Computed values

Y2Co2O7 (Fd-3m) was studied in r2SCAN+U, where its calculated direct band gap equals 1.22 eV.
the lead manganese oxide Pb₃MnO₄ (P6₃/m) was studied in r2SCAN+U+rVV10, where its calculated direct band gap equals 2.18 eV.
La2Si2O7 (C2/c) was studied in HSE06, where its calculated direct band gap equals 6.16 eV, its theoretical density equals 5.23 g/cm3 and its energy above the convex hull of competing phases equals 49 meV/atom. Experimentally, La2Si2O7 (monoclinic, P21/c) has a density of 4.85 g/cm³.
Within r²SCAN, LaAu2InO4 (P212121) is found to have a calculated direct band gap of 2.09 eV.
Zn2W3O8 (P213) was studied in r2SCANh, where its calculated direct band gap equals 2.25 eV, its theoretical density equals 8.90 g/cm3 and its energy above the convex hull of competing phases equals 75 meV/atom.
Li₃YCo₂Zr₂N₆ (Cm) was studied in HSE06, where its calculated direct band gap equals 1.75 eV.
Within r2SCAN+U, hematite (ferric oxide) is found to have a calculated direct band gap of 2.46 eV. In experiments on Fe2O3 (R-3c), the smallest direct gap is 2.58 eV (corundum, photoelectrochemical spectral response).
Cs3ZnInSn3 (P21/m) was studied in HSE06, where its calculated direct band gap equals 0.85 eV and its calculated band gap with SOC equals 0.70 eV.